Computed values

[DFT (r2SCAN)] a Σ19(331) grain boundary in Cu with its tight atom taken out, in a 2-fold cell: excess volume = 0.317 Å, resistance-area product = 0.2611 fΩ m²
[DFT (r2SCAN)] ruthenium (10-12) grain boundary containing interstitial sulfur (site 1) and interstitial oxygen (site 3): excess volume = 1.21 Å, resistance-area product = 0.9553 fΩ m²
[DFT (r2SCAN)] a Σ5(310) grain boundary in W with S in hole 1: excess volume = 0.793 Å, resistance-area product = 2.213 fΩ m²